At the r²SCAN+rVV10 level, a surface Al atom (bonded to 5 O, and to I of the adsorbate; 2.0 Å below the adsorbate-free surface's top heavy atom) beside intact adsorbed HfI4 on OH-terminated amorphous Al₂O₃ (7.2 OH nm⁻²) (coverage 0.90 per nm²) (remark: one small patch, and a learned potential made the glass; the surface is metastable, as it has a lower form; a bond of the surface opens) shows a shortest bond length Al-O of 1.84 Å, a longest bond length Al-O of 2.03 Å and a bond length Al-I (to the adsorbate) of 2.81 Å.